| Formula | Space group | Case | Theory | Remark | Magnetic moment per atom [Bohr magnetons per atom] |
|---|---|---|---|---|---|
| Sc2YSb3 | - | slab model of the (100) surface, t_film ≈ 8 Å, surface ∥ parent {110}_cubic, outermost Y → Er | PBEsol | - | 0.21 |
| NiPt3Fe4 | P4/mmm, #123 | (110)-oriented surface, slab thickness = 7.5 Å | HSE06 | doubtful: the cells may be in different spin or electronic states, so their differences needn't come from the stated change | 1.87 |
| CrTaN | P31m, #157 | (10-10)-oriented surface, slab thickness = 13.1 Å | r2SCAN | doubtful | 0.39 |
| TiRb2F5 | Immm, #71 | - | HSE06 | - | 0.12 |
| Ga3CuGd | I4mm, #107 | (100)-oriented surface, slab thickness = 6.1 Å | HSE06 | - | 1.45 |
| CoAlF6 | R-3 | (10-10) surface, 4.3 Å film | HSEsol | - | 0.50 |
| α-TiCl3 | - | 2D slab, 2-layer-thick film | r2SCAN+D3(BJ) | - | 0.25 |
| YRuO3 | Pnma | (001) surface, 7.7 Å film | PBEsol | - | 0.35 |